Calculated properties

ZrIrBi [F-43m, #216], positive charge carriers (holes) by HSE06 + spin-orbit coupling → Seebeck coefficient at 900 K and a carrier concentration of 1e+18 cm⁻³ 465 μV/K, Seebeck coefficient at 900 K and a carrier concentration of 1e+19 cm⁻³ 455 μV/K, Seebeck coefficient at 900 K and a carrier concentration of 1e+20 cm⁻³ 269 μV/K, Seebeck coefficient at 900 K and a carrier concentration of 1e+21 cm⁻³ 131 μV/K
Li2TeS3 [P2_1/c, #14] by r²SCAN → strongest IR peak position 311 cm-1, intensity of the strongest infrared line 513 km/mol, IR intensity summed over all modes 2782 km/mol, frequency of the highest polar LO mode 389 cm-1